crystal	symmetry	system	measured	theory	result
BiHf15O32	P1, #1	-	-	r2SCAN meta-GGA	formation energy -3.61 eV/atom
AlTi3N4	Pm-3m, #221	-	-	r2SCAN meta-GGA	shear elastic modulus 201 GPa; Young's modulus 489 GPa
Ni5Pd	Cmmm, #65	(001) face	-	r2SCAN meta-GGA	surface energy 2.31 J m-2
orthorhombic antiperovskite Sr3SiO	-	lanthanum substituting for strontium	-	the study of a defect (r2SCAN+rVV10, against HSE06's band edges)	mid-gap defect formation energy in the most favourable chemical-potential limit 0.01 eV
manganese(II) hexafluoroarsenate	R-3, #148	-	-	r2SCAN+U+rVV10	interlayer sliding barrier 0.94 meV Å⁻²; sliding energy barrier (higher value if there are two interlayer gaps) 0.94 meV Å⁻²
Han purple (BaCuSi2O6)	I4/mmm, #139	-	-	r2SCAN+U	formation energy -2.78 eV/atom
La2MgGeO6	Fm-3m, #225	-	-	r2SCAN meta-GGA	shear elastic modulus 117 GPa; Young's modulus 290 GPa
CuMgAsO4	Cmcm, #63	-	-	HSE06 hybrid DFT	calculated lowest direct bandgap 2.81 eV; calculated energy gap including spin-orbit interaction 2.04 eV
Ti9In4C6	R-3m, #166	-	-	r2SCAN meta-GGA	V/N 13.9 Å³/atom
Mn11ScGe11O33(BO3)	P1	-	-	HSE06 hybrid DFT	V/N 11.8 Å³/atom
Al2CS	Pna21	-	-	HSE06 hybrid DFT	calculated lowest direct bandgap 3.65 eV
scandium pyrogermanate	Fd-3m, #227	(110) face, against: GaAs	-	HSE06, as a correction to r2SCAN	HSE06 ionization potential 7.92 eV; EA (HSE06) 2.32 eV
NaGeS2	P2/m	-	-	HSE06 hybrid DFT	calculated lowest direct bandgap 2.05 eV; calculated energy gap including spin-orbit interaction 2.05 eV; mass density 2.71 g/cc; E_hull (compound itself excluded from the hull) 17 meV/atom
GdBi31O16Se32	P4mm, #99	-	-	r2SCAN+rVV10	formation energy -0.81 eV/atom
Na6Ga3Al3Te4O24	I-43d, #220	-	-	r2SCAN meta-GGA	shear elastic modulus 69 GPa; Young's modulus 173 GPa
BaIrSn	P4/nmm, #129	-	-	r2SCAN+rVV10	weighted surface energy of the Wulff shape 0.53 J m-2; area fraction of the dominant facet family in the Wulff shape 44 %; flatness of the Wulff construction 2.1; crystal elongation from the Wulff construction 1; equilibrium crystal shape (ECS) sphericity Ψ 0.84; energy of formation for a particle 5 nanometres in size -0.378 eV/atom
CoFe7Si4O16	Pc, #7	-	-	r2SCAN+U	formation energy -2.18 eV/atom
CuAu-I ordered In0.5Ga0.5As	P-4m2, #115	-	In0.5Ga0.5As (alloy, F-43m): band gap 0.81 eV	r2SCANh	calculated band gap Eg 0.78 eV
yttrium oxytelluride	P-3m1, #164	-	-	r2SCAN+rVV10	total magnetic moment per atom 0.00 μB per atom
InSbO2F4	P21/c	-	-	r2SCAN+rVV10	shear elastic modulus 43 GPa; Young's modulus 103 GPa
Ac3MgIr	R3m, #160	-	-	GGA-PBEsol	shear elastic modulus 18 GPa; Young's modulus 48 GPa
lead metasilicate	C2/c, #15	-	-	r2SCAN+rVV10	total magnetic moment per atom 0.00 μB per atom
Pd6Sn2B	Fm-3m	-	-	r2SCAN meta-GGA	mass density 10.65 g/cc; E_hull (compound itself excluded from the hull) 33 meV/atom; E_coh 4.56 eV/atom; total density of states (TDOS) at EF 0.44 per eV per atom
PbS3	P-421m, #113	-	-	r2SCAN+rVV10	total magnetic moment per atom 0.00 μB per atom